Q: What does PBEsol ΔSCF on r2SCAN+rVV10 geometries give for a surface W atom (bonded to 10 W, and to C and Al of the adsorbate; 0.1 Å above the adsorbate-free surface's top heavy atom) beside the adsorbed product of the step AlMe* → Al* + Me* (earlier: AlMe3 monomer dissociates at its bond to Me, then the fragment gives Me to the face) on bare (110)-oriented tungsten surface (coverage 0.88 per nm²) (remark: its lab check passed, but had no case like this; the product may have lower forms)?
A: The W 4f7/2 core-level binding energy (CLBE, Fermi-level reference, aligned to one measured peak) is 31.37 eV and the XPS chemical shift of W 4f7/2 from the substrate component is -0.02 eV.